gaseous ZnEt2(NHMe2), name: (dimethylamine)diethylzinc
functional: binary-encounter-Bethe (BEB) theory on G0W0 levels//ωB97X-D3(BJ)
remark: this method missed its lab check
maximum total electron-impact ionization cross section: 24.4 Å²

gaseous Te(OH), name: hydroxotellurium
functional: binary-encounter-Bethe (BEB) theory on Hartree-Fock orbitals with an ωB97M-V threshold
remark: this method missed its lab check
maximum total electron-impact ionization cross section: 6.72 Å²

gaseous Co(O2CH), name: (formato)cobalt
functional: binary-encounter-Bethe (BEB) theory on Hartree-Fock orbitals with an ωB97M-V threshold
remark: not checked against measurements
maximum total electron-impact ionization cross section: 8.21 Å²

gaseous Sb(OMe)2, name: dimethoxoantimony
functional: binary-encounter-Bethe (BEB) theory on Hartree-Fock orbitals with an ωB97M-V threshold
remark: this method missed its lab check
maximum total electron-impact ionization cross section: 12.5 Å²

gaseous Si(OMe)3(OiPr), name: isopropoxytrimethoxysilane
functional: binary-encounter-Bethe (BEB) theory on Hartree-Fock orbitals with an ωB97M-V threshold
remark: this method missed its lab check
maximum total electron-impact ionization cross section: 23.8 Å²

gaseous PO(OMe)2, name: dimethoxooxophosphorus
functional: binary-encounter-Bethe (BEB) theory on Hartree-Fock orbitals with an ωB97M-V threshold
remark: this method missed its lab check
maximum total electron-impact ionization cross section: 11.9 Å²

gaseous B(CO), name: carbonylboron
functional: binary-encounter-Bethe (BEB) theory on G0W0 levels//ωB97X-D3(BJ)
remark: this method missed its lab check
maximum total electron-impact ionization cross section: 5.00 Å²

gaseous AlH(NMe2), name: (dimethylamido)hydridoaluminium
functional: binary-encounter-Bethe (BEB) theory on G0W0 levels//ωB97X-D3(BJ)
remark: this method missed its lab check
maximum total electron-impact ionization cross section: 12.5 Å²

gaseous TiF4(py), name: tetrafluoro(pyridine)titanium
functional: binary-encounter-Bethe (BEB) theory on G0W0 levels//ωB97X-D3(BJ)
remark: not checked against measurements
maximum total electron-impact ionization cross section: 20.1 Å²
energy of the electron-impact ionisation cross-section maximum: 94 eV

gaseous Cu(acac)(OH2), name: (acetylacetonato)(aqua)copper
functional: binary-encounter-Bethe (BEB) theory on G0W0 levels//ωB97X-D3(BJ)
remark: not checked against measurements
maximum total electron-impact ionization cross section: 23.1 Å²
energy of the electron-impact ionisation cross-section maximum: 88 eV

gaseous BH2(NH2), name: aminoborane
functional: binary-encounter-Bethe (BEB) theory on G0W0 levels//ωB97X-D3(BJ)
remark: this method missed its lab check
maximum total electron-impact ionization cross section: 5.37 Å²

gaseous RhCl(CO)2, name: dicarbonylchlororhodium
functional: binary-encounter-Bethe (BEB) theory on G0W0 levels//ωB97X-D3(BJ)
remark: not checked against measurements
maximum total electron-impact ionization cross section: 15.1 Å²
energy of the electron-impact ionisation cross-section maximum: 82 eV

gaseous Ge(OH)(acac), name: (acetylacetonato)(hydroxo)germanium
functional: binary-encounter-Bethe (BEB) theory on Hartree-Fock orbitals with an ωB97M-V threshold
remark: this method missed its lab check
maximum total electron-impact ionization cross section: 18.2 Å²

gaseous Al(EtCp)Me, name: (ethylcyclopentadienyl)(methyl)aluminium
functional: binary-encounter-Bethe (BEB) theory on G0W0 levels//ωB97X-D3(BJ)
remark: this method missed its lab check
maximum total electron-impact ionization cross section: 24.9 Å²

gaseous NHiPr, name: isopropylaminyl radical
functional: binary-encounter-Bethe (BEB) theory on G0W0 levels//ωB97X-D3(BJ)
remark: this method missed its lab check
maximum total electron-impact ionization cross section: 11.0 Å²

gaseous B(OEt), name: ethoxoboron
functional: binary-encounter-Bethe (BEB) theory on G0W0 levels//ωB97X-D3(BJ)
remark: this method missed its lab check
maximum total electron-impact ionization cross section: 8.96 Å²

gaseous SeMe(NCO), name: (isocyanato)(methyl)selenium
functional: binary-encounter-Bethe (BEB) theory on G0W0 levels//ωB97X-D3(BJ)
remark: this method missed its lab check
maximum total electron-impact ionization cross section: 11.9 Å²

gaseous Co(EtCp)F, name: (ethylcyclopentadienyl)fluorocobalt
functional: binary-encounter-Bethe (BEB) theory on Hartree-Fock orbitals with an ωB97M-V threshold
remark: not checked against measurements; its ionization threshold is unsure
maximum total electron-impact ionization cross section: 18.4 Å²
energy of the electron-impact ionisation cross-section maximum: 84 eV

gaseous [MgBr2]2, name: magnesium dibromide dimer
functional: binary-encounter-Bethe (BEB) theory on Hartree-Fock orbitals with an ωB97M-V threshold
remark: this method missed its lab check
maximum total electron-impact ionization cross section: 20.2 Å²

gaseous MoCp2F2, name: bis(cyclopentadienyl)difluoromolybdenum
functional: binary-encounter-Bethe (BEB) theory on G0W0 levels//ωB97X-D3(BJ)
remark: not checked against measurements
maximum total electron-impact ionization cross section: 31.9 Å²
energy of the electron-impact ionisation cross-section maximum: 78 eV

gaseous V(SiH3)Cl3, name: trichloro(silyl)vanadium
functional: binary-encounter-Bethe (BEB) theory on G0W0 levels//ωB97X-D3(BJ)
remark: not checked against measurements
maximum total electron-impact ionization cross section: 18.2 Å²
energy of the electron-impact ionisation cross-section maximum: 69 eV

gaseous SiH2(NMe3), name: dihydrido(trimethylamine)silicon
functional: binary-encounter-Bethe (BEB) theory on G0W0 levels//ωB97X-D3(BJ)
remark: this method missed its lab check
maximum total electron-impact ionization cross section: 16.5 Å²

gaseous PFCl2, name: dichlorofluorophosphine
functional: binary-encounter-Bethe (BEB) theory on G0W0 levels//ωB97X-D3(BJ)
remark: this method missed its lab check
maximum total electron-impact ionization cross section: 10.5 Å²

gaseous MoCpH(CO)3, name: tricarbonyl(cyclopentadienyl)hydridomolybdenum
functional: binary-encounter-Bethe (BEB) theory on G0W0 levels//ωB97X-D3(BJ)
remark: not checked against measurements
maximum total electron-impact ionization cross section: 26.9 Å²
energy of the electron-impact ionisation cross-section maximum: 78 eV

gaseous Cu(NH2), name: amidocopper
functional: binary-encounter-Bethe (BEB) theory on G0W0 levels//ωB97X-D3(BJ)
remark: not checked against measurements
maximum total electron-impact ionization cross section: 7.17 Å²
energy of the electron-impact ionisation cross-section maximum: 102 eV

gaseous TaOF, name: fluorooxotantalum
functional: binary-encounter-Bethe (BEB) theory on G0W0 levels//ωB97X-D3(BJ)
remark: not checked against measurements; spin-contaminated
maximum total electron-impact ionization cross section: 7.74 Å²
energy of the electron-impact ionisation cross-section maximum: 82 eV

gaseous GaMe(NH2)2, name: diamido(methyl)gallium
functional: binary-encounter-Bethe (BEB) theory on Hartree-Fock orbitals with an ωB97M-V threshold
remark: this method missed its lab check
maximum total electron-impact ionization cross section: 11.0 Å²

gaseous B(NMe2), name: (dimethylamido)boron
functional: binary-encounter-Bethe (BEB) theory on Hartree-Fock orbitals with an ωB97M-V threshold
remark: this method missed its lab check
maximum total electron-impact ionization cross section: 9.39 Å²

gaseous GeCl2(PMe3), name: dichloro(trimethylphosphine)germanium
functional: binary-encounter-Bethe (BEB) theory on G0W0 levels//ωB97X-D3(BJ)
remark: this method missed its lab check
maximum total electron-impact ionization cross section: 24.6 Å²

gaseous GeMe2Cl2, name: dichlorodimethylgermane
functional: binary-encounter-Bethe (BEB) theory on G0W0 levels//ωB97X-D3(BJ)
remark: this method missed its lab check
maximum total electron-impact ionization cross section: 16.4 Å²

gaseous TaOCl, name: chlorooxotantalum
functional: binary-encounter-Bethe (BEB) theory on G0W0 levels//ωB97X-D3(BJ)
remark: not checked against measurements; a ground state's spin is unsure; spin-contaminated; lacks the spin-orbit correction
maximum total electron-impact ionization cross section: 10.1 Å²
energy of the electron-impact ionisation cross-section maximum: 71 eV

gaseous TaCl4(hfac), name: tetrachloro(hexafluoroacetylacetonato)tantalum
functional: binary-encounter-Bethe (BEB) theory on Hartree-Fock orbitals with an ωB97M-V threshold
remark: not checked against measurements
maximum total electron-impact ionization cross section: 28.7 Å²
energy of the electron-impact ionisation cross-section maximum: 94 eV